Simulation summary

## amorphous InGaZnO4 with 6.9 OH per nm², surface Ga atom (bonded to 5 O, and to Cl of the adsorbate; 1.8 Å below the adsorbate-free surface's top heavy atom) beside intact adsorbed MoO2Cl2, coverage 0.86 per nm²
r2SCAN ΔSCF on r2SCAN+rVV10 geometries results
remark: its lab check passed, but had no case like this; one small patch, and a learned potential made the glass; the surface is metastable, as it has a lower form; partly dissociated, with a bond stretched by over 18%; at best metastable, as a reacted form is lower; a bond of the surface opens
core-level Ga 2p3/2 binding-energy shift (relative to the substrate's own line): 0.76 eV
initial-state part of the Ga 2p3/2 shift (relative to the substrate's own line): 0.49 eV
final-state (screening) part of the Ga 2p3/2 shift (relative to the substrate's own line): 0.27 eV